compound	case	method	Wiberg index of the scissile Al–As bond to the leaving group	intrinsic atomic orbital (IAO) charge on the Al center [e]	q_IAO(leaving As) [e]
the intermediate in the aqueous cleavage of the Al-As bond of AlCl2(H2O)-AsH2 (a cluster model of AlAs) by HF	3 further explicit waters, etchant at 1 mol/L, direct path with no adduct; at this point: with the bond whole and no new group other than water on the metal	ωB97M-V/SMD//B3LYP-D4	0.45	1.10	0.29